DFT results

orthorhombic Rh5Ga2Ge (Pbam)
functional: DFT (r2SCAN)
mean E_vac for a set of vacancies: 1.30 eV

L12 MnNi3
functional: DFT (r2SCAN)
mean E_vac for a set of vacancies: 2.12 eV

hexagonal TaRu3 (P-6m2)
functional: DFT (r2SCAN)
mean E_vac for a set of vacancies: 1.09 eV

orthorhombic YNiGa (Pnma)
functional: DFT (r2SCAN)
mean E_vac for a set of vacancies: 1.69 eV

hexagonal GdCu2Zn (P63/mmc)
functional: DFT (r2SCAN)
mean E_vac for a set of vacancies: 1.08 eV

monoclinic Pd7Ga3 (C2/m)
functional: DFT (r2SCAN)
mean E_vac for a set of vacancies: 1.06 eV

L12 trinickel silicide
functional: DFT (r2SCAN)
mean E_vac for a set of vacancies: 1.61 eV

cubic TaNb6Sb (Pm-3)
functional: DFT (r2SCAN)
mean E_vac for a set of vacancies: 3.35 eV

orthorhombic Er2Ni3Si5 (Ibam)
functional: DFT (r2SCAN)
mean E_vac for a set of vacancies: 1.35 eV

LaMg2Ni (Cmcm)
functional: DFT (r2SCAN)
mean E_vac for a set of vacancies: 1.44 eV

hexagonal BaPb3 (P63/mmc)
functional: DFT (r2SCAN)
mean E_vac for a set of vacancies: 0.60 eV

orthorhombic YSn3 (Cmcm)
functional: DFT (r2SCAN)
mean E_vac for a set of vacancies: 1.40 eV

orthorhombic DyCu5Ga7 (Imm2)
functional: DFT (r2SCAN)
mean E_vac for a set of vacancies: 0.27 eV

Pd8Ge3 (P-3)
functional: DFT (r2SCAN)
mean E_vac for a set of vacancies: 0.71 eV

A15 Nb3Ga
functional: DFT (r2SCAN)
mean E_vac for a set of vacancies: 1.71 eV

hexagonal Hf2Fe3Ir (P63/mmc)
functional: DFT (r2SCAN)
mean E_vac for a set of vacancies: 2.74 eV